Calculations on Cd₂SO (P-4m2) with PET-OMat-S (machine-learned potential) (remark: doubtful: the cell and its end members may not have kept one structure) yield a mixing enthalpy with respect to F-43m CdS and F-43m CdO of 56.95 meV atom⁻¹.